Computed values

| Formula | Space group | Case | experiment | Functional | Remark | Result |
|---|---|---|---|---|---|---|
| orthorhombic MoTiV2O8 | Immm | - | - | r2SCAN | - | energy of formation -2.65 eV/atom |
| tetragonal Pt9ZrMg2 | P4/mmm | palladium substitutional on platinum (site 1 of 4), 1 in 18 | - | TM | doubtful: it includes the strain energy of another functional's geometry | substitution energy 0.24 eV |
| monoclinic Mo3W2TaC3 | Cm | neutral carbon vacancy (next to 2 Mo, 2 Ta and 2 W), 27-atom cell | - | WC | - | density of states within about 0.4 eV of the Fermi level 0.471 states/eV per atom |
| chalcopyrite silver thiogallate | - | - | c = 10.28 Å | r2SCAN | doubtful: two programs disagree under PBEsol | lattice constant c 10.40 Å |